Q: What does PBEsol give for Li₂NiO₃(010) in C2/m (slab thickness = 12.6 Å)?
A: The largest spin moment on one atom is 0.940 μB.